Within optB88-vdW//r2SCAN+rVV10, the reaction Ru(EtCp)2 → Ru(EtCp)* + EtCp* (Ru(EtCp)2 = bis(ethylcyclopentadienyl)ruthenium) at a full inhibitor layer of benzotriazole (bound by benzotriazole → C6H4N3* + ½ H2; 4.7 per nm²) on clean Cu(111) surface (1.48 nm² cell) (remark: not checked against measurements; a surface atom is drawn up, over an unknown barrier; from a constrained structure, not a true saddle) is found to have an apparent barrier (transition state vs. separated reactants) of 3.35 eV, a reaction barrier from the adsorbed state of 4.11 eV and a ΔE<sub>TS</sub> = E<sub>TS</sub>(with inhibitor) − E<sub>TS</sub>(without inhibitor), best site on each surface of 3.58 eV.
The reaction O-H* + Ru(EtCp)2 → O-Ru(EtCp)* + EtCpH (Ru(EtCp)2 = bis(ethylcyclopentadienyl)ruthenium) at a full inhibitor layer of (dimethylamino)trimethylsilane (bound by SiMe3(NMe2) + H* → SiC3H9* + C2H7N; 2.5 per nm²) on disordered RuO2 layer on Ru(0001), with 3.8 OH per nm² (a model of ruthenium's native oxide) (1.57 nm² cell) was studied in rev-vdW-DF2//r2SCAN+rVV10 (remark: not checked against measurements; a lower path may exist; a surface atom is drawn up, over an unknown barrier; an unconfirmed saddle; its electronic state is in doubt; one patch of a glass that a learned potential made), where its apparent barrier (transition state vs. separated reactants) equals 2.83 eV, its reaction barrier from the adsorbed state equals 3.45 eV and its ΔE<sub>TS</sub> = E<sub>TS</sub>(with inhibitor) − E<sub>TS</sub>(without inhibitor), best site on each surface equals 2.37 eV.
The reaction Si-O + H2O → Si-OH + H-O of one molecule with one Si-O bond in amorphous silicon oxycarbide with 9% C and no H (modelled as Si42C10O64) (at one 1.61 Å bond picked as typical, with the attacked Si bonded to 4 O, and the leaving O to 2 Si at an angle of 129° to the bond) was studied in rev-vdW-DF2 on r2SCAN+rVV10 geometries (remark: barely checked against measurements; the glass is a bond-switching model; probably about 0.2 eV too low, to judge by coupled cluster on molecules; the attacked bond doesn't fully break), where its relative TS energy ΔE<sub>TS</sub> (w.r.t. the gas-phase reactant and guest-free glass) equals 1.35 eV and its activation barrier ΔE‡ referenced to the molecule's most stable precursor state at the bond equals 1.75 eV.
Within optB88-vdW//r2SCAN+rVV10, the reaction [C5H13O2Si]* + Mo(CO)6 → [C5H13O2Si]Mo(CO)5* + CO at a full inhibitor layer of trimethoxy(propyl)silane (bound by Si(nPr)(OMe)3 → SiC5H13O2* + CH2O* + ½ H2; 2.0 per nm²) on bare Mo(110) (1.54 nm² cell) (remark: not checked against measurements; the top may be a constrained point on the way into the layer) is found to have an apparent barrier (transition state vs. separated reactants) of 0.32 eV.
Within r2SCAN on r2SCAN+rVV10 geometries, the reaction Si-O + NH3 → Si-NH2 + H-O of one molecule with one Si-O bond in OSG network (SiCOH) of composition Si<sub>30</sub>C<sub>10</sub>O<sub>55</sub>H<sub>30</sub> with a third as many CH3 groups as silicon atoms (at one 1.62 Å bond picked as typical, with the attacked Si bonded to 4 O, and the leaving O to 2 Si at an angle of 137° to the bond) (remark: barely checked against measurements; the glass is a bond-switching model; probably about 0.2 eV too low, to judge by coupled cluster on molecules) is found to have a relative TS energy ΔE<sub>TS</sub> (w.r.t. the gas-phase reactant and guest-free glass) of 1.81 eV and an activation barrier ΔE‡ referenced to the molecule's most stable precursor state at the bond of 1.92 eV.
The reaction H2O(g) → OH* + H* (dissociative adsorption) at neighbouring atoms of two dimers in one row (bare Ge and bare Ge) on clean Si(001) 2×1 (2.36 nm² cell) was studied in RPBE//r2SCAN+rVV10 (remark: r2SCAN+rVV10 missed its lab check on barriers; a state with two lone dangling bonds may have a lower, spin-polarized form), where its apparent activation energy (TS relative to the separated reactants) equals 0.64 eV and its barrier for the reverse reaction equals 1.03 eV.
Within r2SCAN+rVV10, the reaction O-H* + Ti(NMe2)4 → O-Ti(NMe2)3* + HNMe2 (Ti(NMe2)4 = tetrakis(dimethylamido)titanium) at a full inhibitor layer of acetic acid (bound by AcOH + OH* → C2H3O2* + H2O; 3.4 per nm²), less one molecule per cell, on amorphous SiO<sub>2</sub> with 4.1 OH per 100 Å² of surface (1.45 nm² cell) (remark: not checked against measurements; from a constrained structure, not a true saddle; one patch of a glass that a learned potential made; the slab has a lower form) is found to have an apparent barrier (transition state vs. separated reactants) of -0.77 eV, a reaction barrier from the adsorbed state of 0.04 eV and a ΔE<sub>TS</sub> = E<sub>TS</sub>(with inhibitor) − E<sub>TS</sub>(without inhibitor), best site on each surface of 0.59 eV.
The reaction SiH3(NiPr2) → SiH2(NiPr2)* + H* (SiH3(NiPr2) = (diisopropylamino)silane) at a full inhibitor layer of butanethiol (bound by BuSH → C4H9* + S* + ½ H2; 2.7 per nm²) on clean W(110) surface (1.48 nm² cell) was studied in rev-vdW-DF2//r2SCAN+rVV10 (remark: not checked against measurements; a higher saddle may lie on the way; the inhibitors move aside, over an unknown barrier), where its apparent barrier (transition state vs. separated reactants) equals -1.14 eV and its reaction barrier from the adsorbed state equals 0.05 eV.
The reaction MoF6 → MoF5* + F* on a-Al<sub>2</sub>O<sub>3</sub> with 7.2 F/nm² (1.11 nm² cell) was studied in rev-vdW-DF2//r2SCAN+rVV10 (remark: r2SCAN+rVV10 missed its lab check on barriers; one patch of a glass that a learned potential made; the slab has a lower form), where its apparent barrier (transition state vs. separated reactants) equals -1.61 eV.
Within rev-vdW-DF2//r2SCAN+rVV10, the reaction RuO4 → RuO4* (between the inhibitors) at a full inhibitor layer of butanal (bound by butanal → C4H7O* + ½ H2; 3.8 per nm²) on bare Ru(0001) (1.57 nm² cell) (remark: not checked against measurements; the inhibitors move aside, over an unknown barrier; the top may be a constrained point on the way into the layer) is found to have an apparent barrier (transition state vs. separated reactants) of -0.26 eV.
The reaction Ru(acac)2(CO)2 → Ru(acac)2(CO)* + CO (Ru(acac)2(CO)2 = bis(acetylacetonato)dicarbonylruthenium) on NH<sub>2</sub>/NH<sub>3</sub>-terminated AlN(0001), with NH<sub>2</sub> on 3/4 and NH<sub>3</sub> on 1/4 of the topmost Al atoms (1.00 nm² cell) was studied in optB88-vdW//r2SCAN+rVV10 (remark: r2SCAN+rVV10 missed its lab check on barriers; the polar slab has an unscreened field), where its apparent barrier (transition state vs. separated reactants) equals 1.04 eV.
The reaction O-H* + HfCp(NMe2)3 → O-Hf(NMe2)3* + CpH (HfCp(NMe2)3 = (cyclopentadienyl)tris(dimethylamido)hafnium) on hydroxylated monoclinic ZrO2(-111), with 4.5 bridging OH per nm² (1.33 nm² cell) was studied in rev-vdW-DF2//r2SCAN+rVV10 (remark: r2SCAN+rVV10 missed its lab check on barriers; other bonds change too), where its apparent barrier (transition state vs. separated reactants) equals -0.33 eV.
Within optB88-vdW//r2SCAN+rVV10, the reaction MoO2Cl2 → MoO2Cl* + Cl* at a full inhibitor layer of benzotriazole (bound by benzotriazole → C6H4N3* + ½ H2; 5.0 per nm²) on bare (100) face of TiN (1.78 nm² cell) (remark: not checked against measurements; its electronic state is in doubt) is found to have an apparent barrier (transition state vs. separated reactants) of 2.39 eV, a reaction barrier from the adsorbed state of 2.95 eV and a ΔE<sub>TS</sub> = E<sub>TS</sub>(with inhibitor) − E<sub>TS</sub>(without inhibitor), best site on each surface of 5.87 eV.
Within rev-vdW-DF2//r2SCAN+rVV10, the reaction [C2H3O2]* + Hf(NMe2)4 → NMe2* + [C2H3O2]Hf(NMe2)3* (Hf(NMe2)4 = tetrakis(dimethylamido)hafnium) at a full inhibitor layer of acetic acid (bound by AcOH + OH* → C2H3O2* + H2O; 5.7 per nm²), less one molecule per cell, on OH-terminated wz-CoO(0001), 5.7 bridge-bonded OH per nm², a model for cobalt's native oxide (1.40 nm² cell) (remark: not checked against measurements; other bonds change too; the top may be a constrained point on the way into the layer; this method nearly closes the oxide's gap) is found to have an apparent barrier (transition state vs. separated reactants) of 1.91 eV.
The reaction Si-O + HCl → Si-Cl + H-O of one molecule with one Si-O bond in P-doped amorphous SiO2 (PSG) with eight Si atoms for every P atom (simulation cell Si<sub>32</sub>P<sub>4</sub>O<sub>74</sub>) (at one 1.63 Å bond picked for a low transition state, with the attacked Si bonded to 4 O, and the leaving O to 2 Si at an angle of 137° to the bond) was studied in PBE0-D3(BJ) on r2SCAN+rVV10 geometries (remark: barely checked against measurements; the glass is a bond-switching model; probably about 0.2 eV too low, to judge by coupled cluster on molecules; the highest of 2 saddles), where its relative TS energy ΔE<sub>TS</sub> (w.r.t. the gas-phase reactant and guest-free glass) equals 0.68 eV and its activation barrier ΔE‡ referenced to the molecule's most stable precursor state at the bond equals 1.10 eV.
The reaction N-H* + Mo(NtBu)2(NMe2)2 → N-Mo(NtBu)2(NMe2)* + HNMe2 (Mo(NtBu)2(NMe2)2 = bis(tert-butylimido)bis(dimethylamido)molybdenum) at a full inhibitor layer of acetylacetone (enol) (bound by Hacac + NH2* → C5H7O2* + NH3; 3.4 per nm²) on amorphous Si<sub>3</sub>N<sub>4</sub> surface with 4.3 NH<sub>2</sub> nm⁻² and 4.3 NH nm⁻² (1.16 nm² cell) was studied in ωB97M-V//r2SCAN+rVV10 (remark: not checked against measurements; from a constrained structure, not a true saddle; its edge-sharing tetrahedra may be unusually reactive; one patch of a glass that a learned potential made; the slab has a lower form), where its apparent barrier (transition state vs. separated reactants) equals 6.26 eV and its ΔE<sub>TS</sub> = E<sub>TS</sub>(with inhibitor) − E<sub>TS</sub>(without inhibitor), best site on each surface equals 6.69 eV.
Within rev-vdW-DF2//r2SCAN+rVV10, the reaction O-[C5H13O2Si]* + MoO2Cl2 → O-MoO2Cl* + [C5H13O2Si]Cl* at a full inhibitor layer of trimethoxy(propyl)silane (bound by Si(nPr)(OMe)3 + H* → SiC5H13O2* + CH4O; 2.5 per nm²), less one molecule per cell, on amorphous HfO<sub>2</sub> with 6.7 OH per 100 Å² of surface (1.19 nm² cell) (remark: not checked against measurements; one patch of a glass that a learned potential made) is found to have an apparent barrier (transition state vs. separated reactants) of 0.16 eV, a reaction barrier from the adsorbed state of 1.43 eV and a reaction energy with the products still adsorbed, referenced to the separated reactants of -0.66 eV.
Within HSE06-D3(BJ)//r2SCAN+rVV10, the etch step (*Si)SiCl3 + Cl(g) → *Si• + SiCl4(g) (Cl• breaking the last Si-Si back bond) on Si(111) terminated with one H per outermost Si atom (1.15 nm² cell) (remark: this method missed its lab check on barriers; a barrierless path may exist; a lower path may exist; its electronic state is in doubt; semilocal DFT tends to lower or remove radicals' barriers; the saddle covers only part of the step; the saddle may be that of another motion; without the halogen atom's spin-orbit coupling) is found to have an energy of the transition state relative to the isolated reactants of -0.20 eV.
The reaction Si-C + H2 → Si-H + H-C of one molecule with one Si-C bond in hydrogenated amorphous silicon carbonitride (SiCN:H) with 39% H (modelled as Si36N22C28H54) (at one 1.95 Å bond picked for a low transition state, with the attacked Si bonded to 2 N and 2 C, and the leaving C to 1 H and 3 Si at angles of 85°, 108° and 122° to the bond) was studied in r2SCAN+rVV10 (remark: barely checked against measurements; the glass is a bond-switching model; probably about 0.2 eV too low, to judge by coupled cluster on molecules), where its relative TS energy ΔE<sub>TS</sub> (w.r.t. the gas-phase reactant and guest-free glass) equals 1.82 eV and its activation barrier ΔE‡ referenced to the molecule's most stable precursor state at the bond equals 1.96 eV.
Within r2SCAN+rVV10, the reaction O-H* + HfI4 → O-HfI3* + HI on Mo native oxide, modeled as a-MoO<sub>3</sub> with 4.1 OH/nm² (1.46 nm² cell) (remark: this method missed its lab check on barriers; one patch of a glass that a learned potential made) is found to have an apparent barrier (transition state vs. separated reactants) of -0.73 eV.
Within rev-vdW-DF2 on r2SCAN+rVV10 geometries, the reaction Si-O + H2O → Si-OH + H-O of one molecule with one Si-O bond in glassy Zn<sub>2</sub>SiO<sub>4</sub> (lowest found in a search over such bonds) (remark: barely checked against measurements; a learned potential made the glass; probably about 0.2 eV too low, to judge by coupled cluster on molecules; the search is unsure in glasses with a metal; the molecule may have easier ways to react) is found to have a relative TS energy ΔE<sub>TS</sub> (w.r.t. the gas-phase reactant and guest-free glass) of -0.02 eV.
Within r2SCAN on r2SCAN+rVV10 geometries, the reaction P-O + H2 → P-H + H-O of one molecule with one P-O bond in BPSG with an atomic ratio B:P:Si = 3:2:14 (modeled as Si<sub>28</sub>B<sub>6</sub>P<sub>4</sub>O<sub>75</sub>) (at one 1.58 Å bond picked for a low transition state, with the attacked P bonded to 4 O, and the leaving O to 1 P and 1 Si at an angle of 122° to the bond) (remark: barely checked against measurements; the glass is a bond-switching model; probably about 0.2 eV too low, to judge by coupled cluster on molecules; the highest of 3 saddles; the H passes by way of another atom; a higher saddle may lie on the way) is found to have a relative TS energy ΔE<sub>TS</sub> (w.r.t. the gas-phase reactant and guest-free glass) of 1.07 eV and an activation barrier ΔE‡ referenced to the molecule's most stable precursor state at the bond of 1.04 eV.
Within r2SCAN on r2SCAN+rVV10 geometries, the reaction Si-H + HF → Si-F + H2 of one molecule with one Si-H bond in silicon-rich amorphous SiN:H containing 13 at.% hydrogen (modeled as Si<sub>52</sub>N<sub>56</sub>H<sub>16</sub>) (at one 1.47 Å bond picked as typical, with the attacked Si bonded to 1 H and 3 N, and the leaving H to 1 Si) (remark: barely checked against measurements; the glass is a bond-switching model; probably about 0.2 eV too low, to judge by coupled cluster on molecules) is found to have a relative TS energy ΔE<sub>TS</sub> (w.r.t. the gas-phase reactant and guest-free glass) of 1.24 eV and an activation barrier ΔE‡ referenced to the molecule's most stable precursor state at the bond of 0.90 eV.
The reaction Si-C + H2O → Si-OH + H-C of one molecule with one Si-C bond in hydrogenated amorphous silicon carbide (SiC:H) with 42% H (modelled as Si40C44H60) (at one 1.9 Å bond picked for a low transition state, with the attacked Si bonded to 4 C, and the leaving C to 4 Si at angles of 86°, 121° and 122° to the bond) was studied in r2SCAN on r2SCAN+rVV10 geometries (remark: barely checked against measurements; the glass is a bond-switching model; probably about 0.2 eV too low, to judge by coupled cluster on molecules), where its relative TS energy ΔE<sub>TS</sub> (w.r.t. the gas-phase reactant and guest-free glass) equals 1.30 eV and its activation barrier ΔE‡ referenced to the molecule's most stable precursor state at the bond equals 1.40 eV.